DFT results

crystal, system, functional, result
second intermediate in the aqueous cleavage of the Ge-N bond of Ge(OH)3-NH2 (a cluster model of the oxidised surface of a nitride of Ge) by HF2⁻, "3 further explicit waters, etchant at 1 mol/L, associative path; at this point: adduct", ωB97M-V/SMD//B3LYP-D4, bond order (Wiberg) of the Ge–N linkage to the departing fragment 0.46; IAO charge on the central Ge atom 1.73 e; leaving-nitrogen IAO charge -0.74 e
the first transition state in the aqueous cleavage of the Ge-N bond of Ge(OH)3-NHGeH3 (a cluster model of germanium oxynitride) by HF, "3 further explicit waters, etchant at 1 mol/L, associative path; at this point: Ge-F forms", ωB97M-V/SMD//B3LYP-D4, bond order (Wiberg) of the Ge–N linkage to the departing fragment 0.62; IAO charge on the central Ge atom 1.74 e; leaving-nitrogen IAO charge -0.87 e; Wiberg bond order of the Ge–F bond being formed 0.12
the second transition state in the aqueous cleavage of the Ge-N bond of Ge(OH)3-NH2 (a cluster model of the oxidised surface of a nitride of Ge) by HF with H3O⁺, "3 further explicit waters, etchant at 1 mol/L, its parts already together, associative path; at this point: Ge-N breaks", ωB97M-V/SMD//B3LYP-D4, bond order (Wiberg) of the Ge–N linkage to the departing fragment 0.08; IAO charge on the central Ge atom 1.84 e; leaving-nitrogen IAO charge -0.85 e
second transition state in the aqueous cleavage of the Ge-N bond of Ge(OH)3-NHGe(OH)3 (a cluster model of the oxidised surface of a nitride of Ge) by HF with H3O⁺, "3 further explicit waters, etchant at 1 mol/L, its parts already together, associative path; at this point: Ge-N breaks", ωB97M-V/SMD//B3LYP-D4, bond order (Wiberg) of the Ge–N linkage to the departing fragment 0.07; IAO charge on the central Ge atom 1.84 e; leaving-nitrogen IAO charge -0.96 e
the first transition state in the aqueous cleavage of the Ge-N bond of Ge(OH)3-NHGe(OH)3 (a cluster model of the oxidised surface of a nitride of Ge) by acid hydrolysis with H3O⁺, "3 further explicit waters, etchant at 1 mol/L, associative path; at this point: Ge-O forms", ωB97M-V/SMD//B3LYP-D4, bond order (Wiberg) of the Ge–N linkage to the departing fragment 0.58; IAO charge on the central Ge atom 1.75 e; leaving-nitrogen IAO charge -0.89 e; Wiberg bond order of the Ge–O bond being formed 0.09
the first intermediate in the aqueous cleavage of the Ge-N bond of Ge(OH)3-NHGeH3 (a cluster model of germanium oxynitride) by acid hydrolysis with H3O⁺, "3 further explicit waters, etchant at 1 mol/L, associative path; at this point: adduct", ωB97M-V/SMD//B3LYP-D4, bond order (Wiberg) of the Ge–N linkage to the departing fragment 0.52; IAO charge on the central Ge atom 1.71 e; leaving-nitrogen IAO charge -0.86 e
intermediate in the aqueous cleavage of the Ge-N bond of Ge(OH)3-NHGe(OH)3 (a cluster model of the oxidised surface of a nitride of Ge) by HCl, "3 further explicit waters, etchant at 1 mol/L, its parts already together, associative path; at this point: adduct", ωB97M-V/SMD//B3LYP-D4, bond order (Wiberg) of the Ge–N linkage to the departing fragment 0.48; IAO charge on the central Ge atom 1.59 e; leaving-nitrogen IAO charge -0.89 e; Wiberg bond index (WBI) for the new Ge-Cl bond 0.61
first transition state in the aqueous cleavage of the Ge-N bond of Ge(OH)3-NHGe(OH)3 (a cluster model of the oxidised surface of a nitride of Ge) by HF with H3O⁺, "3 further explicit waters, etchant at 1 mol/L, its parts already together, associative path; at this point: Ge-F forms", ωB97M-V/SMD//B3LYP-D4, bond order (Wiberg) of the Ge–N linkage to the departing fragment 0.58; IAO charge on the central Ge atom 1.76 e; leaving-nitrogen IAO charge -0.89 e; Wiberg bond order of the Ge–F bond being formed 0.11